rev-vdW-DF2//r²SCAN+rVV10 gives GeCl4 adsorbed on 2×1 reconstruction of the Si0.5Ge0.5 (100) surface terminated with one hydrogen per dimerized atom (lateral cell area: 1.22 nm²) (remark: not checked against measurements; one random arrangement of the alloy) a molecular adsorption energy (negative if bound) of -0.32 eV. r²SCAN+rVV10 gives the reaction Mo(NMe2)4 → Mo(NMe2)3* + NMe2* (Mo(NMe2)4 = tetrakis(dimethylamido)molybdenum) at a full inhibitor layer of aniline (bound by aniline → C6H6N* + ½ H2; 2.7 per nm²), less one molecule per cell, on bare W(110) surface (lateral cell area: 1.48 nm²) a reacting Mo-N distance at the transition state of 3.72 Å, a reacting Mo-W distance at the transition state of 3.89 Å and a reacting N-W distance at the transition state of 2.10 Å. r²SCAN+rVV10 predicts that the reaction C6H5S* + H2 → PhSH + H* at a full inhibitor layer of benzenethiol (bound by PhSH → C6H5S* + ½ H2; 5.4 per nm²) on bare Cu(111) surface (lateral cell area: 1.48 nm²) has a H-S distance at the transition state (a bond that the reaction forms) of 1.68 Å, a H-H distance at the transition state (a bond that the reaction breaks) of 1.07 Å, a S-Cu distance at the transition state (a bond that the reaction breaks, shortest of 3) of 2.34 Å, a S-Cu distance at the transition state (a bond that the reaction breaks, longest of 3) of 2.69 Å, a lower bound on the transition state's imaginary frequency of 1010 cm-1 and a zero-point correction to the transition-state energy (relative to the separated reactants) of 0.00 eV. r²SCAN+rVV10 gives the reaction HfCl4 → HfCl3* + Cl* at a full inhibitor layer of phenylphosphonic acid (bound by PhPO3H2 + OH* → PC6H5O3* + H* + H2O; 3.3 per nm²), less one molecule per cell, on a-HfO2 with an OH site density of 6.7 sites/nm² (lateral cell area: 1.19 nm²) (remark: not checked against measurements; one patch of a glass that a learned potential made) a transition-state energy (relative to the separated reactants) of -0.63 eV, an activation barrier (from the adsorbed state) of 0.92 eV and a shift of the transition-state energy by the inhibitor (inhibited less uninhibited surface, each at its best site) of 1.64 eV. transition-state theory on optB88-vdW//r²SCAN+rVV10 predicts that the reaction C2H5* + H2 → C2H6 + H* at a full inhibitor layer of iodoethane (bound by EtI → C2H5* + I*; 2.6 per nm²) on bare Mo(110) surface (1.54 nm² supercell, gas pressure 10 Pa) (remark: r2SCAN+rVV10 missed its lab check on layers' densities and losses) has a Arrhenius activation energy of desorption of the gaseous product (250 °C) of 0.26 eV and a log10 of the rate constant of desorption of the gaseous product in s⁻¹ (250 °C) of 11.0. transition-state theory on optB88-vdW//r²SCAN+rVV10 predicts that the reaction MoCl5 → MoCl4* + Cl* at a full inhibitor layer of pyridine (bound by pyridine → C5H4N* + ½ H2; 5.2 per nm²), less one molecule per cell, on bare cubic-phase TaN(100) with a distortion (1.54 nm² supercell, gas pressure 10 Pa) (remark: not checked against measurements; each molecule is taken to wait as the bound ion; from a constrained structure, not a true saddle; the ideal slab's distortion is peculiar to this cell; the top may be a constrained point on the way into the layer; with estimated vibrations) has a log10 of the reverse rate constant in s⁻¹ (400 °C) of 10.8. transition-state theory on r²SCAN+rVV10 gives the reaction O-H* + Ta(NtBu)(NMe2)3 → O-Ta(NtBu)(NMe2)2* + HNMe2 (Ta(NtBu)(NMe2)3 = (tert-butylimido)tris(dimethylamido)tantalum) at a full inhibitor layer of (dimethylamino)trimethylsilane (bound by SiMe3(NMe2) + H* → SiC3H9* + C2H7N; 2.8 per nm²) on a-SiO2 with an OH site density of 4.1 sites/nm² (1.45 nm² supercell, gas pressure 10 Pa) (remark: not checked against measurements; from a constrained structure, not a true saddle; one patch of a glass that a learned potential made; the slab has a lower form; with estimated vibrations) a Arrhenius activation energy of the reaction from the adsorbed state (250 °C) of 1.96 eV, a log10 of the prefactor of the reaction from the adsorbed state in s⁻¹ (250 °C) of 11.7, a log10 of the rate constant of the reaction from the adsorbed state in s⁻¹ (250 °C) of -7.2, a log10 of the reverse rate constant in s⁻¹ (250 °C) of 5.6 and a log10 of the reaction probability per collision (250 °C) of -21.5. transition-state theory on r²SCAN+rVV10 gives the reaction O-H* + Hf(NMe2)4 → O-Hf(NMe2)3* + HNMe2 (Hf(NMe2)4 = tetrakis(dimethylamido)hafnium) at a full inhibitor layer of (dimethylamino)trimethylsilane (bound by SiMe3(NMe2) + H* → SiC3H9* + C2H7N; 2.3 per nm²) on hydroxylated rutile SnO2(110) surface, terminal OH density 4.7 nm⁻² and bridging OH density 4.7 nm⁻² (1.29 nm² supercell, gas pressure 10 Pa) (remark: not checked against measurements; from a constrained structure, not a true saddle; may be too low, as electrons probably enter the slab's coarsely sampled conduction band; sensitive to the slab's thickness; with estimated vibrations) a log10 of the prefactor of the reaction from the adsorbed state in s⁻¹ (250 °C) of 9.9 and a log10 of the rate constant of the reaction from the adsorbed state in s⁻¹ (250 °C) of -11.5. rev-vdW-DF2//r²SCAN+rVV10 predicts that the reaction MoOCl4 → MoOCl3* + Cl* on Ge(100)-(2×1):H with one H per dimer atom (lateral cell area: 1.28 nm²) (remark: not checked against measurements) has a reaction energy (from the separated reactants to the adsorbed products) of -0.06 eV. optB88-vdW//r²SCAN+rVV10 gives the reaction [C4H11O3Si]* + Mo(CO)6 → [C4H11O3Si]Mo(CO)5* + CO at a full inhibitor layer of butyltrihydroxysilane (bound by Si(nBu)(OH)3 → SiC4H11O3* + ½ H2; 5.6 per nm²), less one molecule per cell, on clean TiN (100) facet (lateral cell area: 1.78 nm²) (remark: not checked against measurements; a higher saddle may lie on the way; a structure isn't fully relaxed; from a constrained structure, not a true saddle) a transition-state energy (relative to the separated reactants) of 2.23 eV. transition-state theory on HSE06-D3(BJ)//r²SCAN+rVV10 gives the reaction O-H* + HfCp(NMe2)3 → O-Hf(C5H5)(NMe2)2* + HNMe2 (HfCp(NMe2)3 = (cyclopentadienyl)tris(dimethylamido)hafnium) on native oxide of Co metal (wurtzite CoO(0001) model, 5.7 bridging OH groups per nm²) (1.40 nm² supercell, gas pressure 10 Pa) (remark: r2SCAN+rVV10 missed its lab check on sticking probabilities; an upper limit; includes a rearrangement of the surface; no saddle was found) a log10 of the net rate per site in s⁻¹, ignoring competing reactions (150 °C) of 4.1, a log10 of the net rate per site in s⁻¹, ignoring competing reactions (250 °C) of 4.1, a log10 of the net rate per site in s⁻¹, ignoring competing reactions (350 °C) of 4.0 and a log10 of the net rate per site in s⁻¹, ignoring competing reactions (450 °C) of 4.0. r²SCAN+rVV10 predicts that the reaction O-H* + RuCp2 → O-Ru(C5H5)* + CpH (RuCp2 = bis(cyclopentadienyl)ruthenium) on 4H-SiC(0001) with each outermost Si atom capped by a single OH (lateral cell area: 0.98 nm²) (remark: this method missed its lab check on barriers; a lower path may exist; on the hexagonally stacked one of this polytype's two terraces) has an activation barrier (from the adsorbed state) of 2.94 eV and a transition-state energy (relative to the separated reactants) of 2.37 eV.